First-principles data

amorphous SiO2 with 4.1 OH per nm², reaction C3H9OSi* + H* → C3H10OSi at a full inhibitor layer of (diethylamino)trimethylsilane (bound by SiMe3(NEt2) + H* → SiC3H9* + C4H11N; 2.8 per nm²), 1.45 nm² cell | transition-state theory on optB88-vdW//r²SCAN+rVV10 (remark: r2SCAN+rVV10 missed its lab check on layers' densities and losses; a lower path may exist; an unconfirmed saddle; one patch of a glass that a learned potential made; the slab has a lower form; with estimated vibrations) | kB T² d ln k_fwd/dT at 250 °C 1.51 eV | common logarithm of the forward-reaction rate coefficient in s⁻¹ at 250 °C -1.1 | log10(k_−1/s⁻¹) for the reverse step at 250 °C 10.5
amorphous HfO₂ with 6.7 OH/nm², reaction C5H13O3Si* + H* → C5H14O3Si at a full inhibitor layer of trimethoxy(propyl)silane (bound by Si(nPr)(OMe)3 + H* → SiC5H13O2* + CH4O; 2.5 per nm²), slab cell with a surface area of 1.19 nm² | transition-state theory on ωB97M-V//r²SCAN+rVV10 (remark: r2SCAN+rVV10 missed its lab check on layers' densities and losses; a higher saddle may lie on the way; one patch of a glass that a learned potential made) | kB T² d ln k_fwd/dT at 250 °C 1.22 eV | common logarithm of the forward-reaction rate coefficient in s⁻¹ at 250 °C 2.5 | log10(k_−1/s⁻¹) for the reverse step at 250 °C 12.3
amorphous Al₂O₃ with 7.2 OH/nm², reaction C2H3O2* + H* → AcOH at a full inhibitor layer of acetic acid (bound by AcOH + OH* → C2H3O2* + H2O; 5.4 per nm²), slab cell with a surface area of 1.11 nm² | transition-state theory on rev-vdW-DF2//r²SCAN+rVV10 (remark: r2SCAN+rVV10 missed its lab check on layers' densities and losses; an unconfirmed saddle; one patch of a glass that a learned potential made; the slab has a lower form; with estimated vibrations) | kB T² d ln k_fwd/dT at 250 °C 1.67 eV | common logarithm of the forward-reaction rate coefficient in s⁻¹ at 250 °C -2.6 | log10(k_−1/s⁻¹) for the reverse step at 250 °C 9.5
amorphous Si3N4 with 4.3 NH2 and 4.3 NH per nm², reaction C5H7O2* + H* → Hacac at a full inhibitor layer of acetylacetone (enol) (bound by Hacac + NH2* → C5H7O2* + NH3; 3.4 per nm²), 1.16 nm² cell | transition-state theory on HSE06-D3(BJ)//r²SCAN+rVV10 (remark: r2SCAN+rVV10 missed its lab check on layers' densities and losses; a higher saddle may lie on the way; from a constrained structure, not a true saddle; its edge-sharing tetrahedra may be unusually reactive; one patch of a glass that a learned potential made; the slab has a lower form; with estimated vibrations) | kB T² d ln k_fwd/dT at 250 °C 4.46 eV | common logarithm of the forward-reaction rate coefficient in s⁻¹ at 250 °C -29.5
amorphous Ta₂O₅ with 4.7 OH/nm², reaction C2H5O* → C2H4 + O* + H* at a full inhibitor layer of ethanol (bound by EtOH + OH* → C2H5O* + H2O; 4.7 per nm²), slab cell with a surface area of 1.27 nm² | transition-state theory on optB88-vdW//r²SCAN+rVV10 (remark: r2SCAN+rVV10 missed its lab check on layers' densities and losses; one patch of a glass that a learned potential made; the slab has a lower form) | kB T² d ln k_fwd/dT at 250 °C 1.83 eV | common logarithm of the forward-reaction rate coefficient in s⁻¹ at 250 °C -4.9 | log10(k_−1/s⁻¹) for the reverse step at 250 °C 6.6 | Ea,des of the gaseous product at 250 °C (Arrhenius) 0.29 eV | log10 k_des (k_des in s⁻¹) for the gaseous product at 250 °C 12.1
amorphous TiO₂ with 4.1 OH/nm², reaction C5H13O2Si* + H* → C3H8 + C2H6O2Si* at a full inhibitor layer of trimethoxy(propyl)silane (bound by Si(nPr)(OMe)3 + H* → SiC5H13O2* + CH4O; 2.0 per nm²), slab cell with a surface area of 1.46 nm² | transition-state theory on HSE06-D3(BJ)//r²SCAN+rVV10 (remark: r2SCAN+rVV10 missed its lab check on layers' densities and losses; a higher saddle may lie on the way; one patch of a glass that a learned potential made; other bonds change too) | kB T² d ln k_fwd/dT at 250 °C 1.95 eV | common logarithm of the forward-reaction rate coefficient in s⁻¹ at 250 °C -5.4 | log10(k_−1/s⁻¹) for the reverse step at 250 °C -6.9
Cu(111) (clean surface), reaction C2H3O2* → CH3* + CO2 at a full inhibitor layer of acetic acid (bound by AcOH → C2H3O2* + ½ H2; 6.7 per nm²), slab cell with a surface area of 1.48 nm² | transition-state theory on rev-vdW-DF2//r²SCAN+rVV10 (remark: r2SCAN+rVV10 missed its lab check on layers' densities and losses; a surface atom is also pulled from its site; with estimated vibrations) | kB T² d ln k_fwd/dT at 250 °C 2.41 eV | common logarithm of the forward-reaction rate coefficient in s⁻¹ at 250 °C -10.0 | log10(k_−1/s⁻¹) for the reverse step at 250 °C 12.2
bare Mo(110), reaction C5H9O* → C4H9* + CO* at a full inhibitor layer of pivalic acid (bound by tBuCOOH → C5H9O* + O* + ½ H2; 2.6 per nm²), 1.54 nm² cell | transition-state theory on rev-vdW-DF2//r²SCAN+rVV10 (remark: r2SCAN+rVV10 missed its lab check on layers' densities and losses) | kB T² d ln k_fwd/dT at 250 °C 1.63 eV | common logarithm of the forward-reaction rate coefficient in s⁻¹ at 250 °C -2.4 | log₁₀ of the forward reaction rate per surface site (s⁻¹) at 250 °C, back reaction ignored -2.5